1. θ-Al₂O₃ (space group C2/m), interstitial Sn diffusion, path: the lowest for long-range travel along one line, charge 0: PBEsol (remark: not checked against measurements) migration barrier Em 0.51 eV
2. cubic Mo₃Si (space group Pm3̄n), Cr diffusion via vacancies, occupying the Mo lattice site, associated with a missing Mo atom: RPBE on r2SCAN geometries (remark: not checked against measurements; activation energies built on it missed their lab check) barrier to long-range 3D migration 2.43 eV, peak energy of the highest impurity–vacancy exchange step, measured from the most strongly bound impurity–vacancy pair 2.43 eV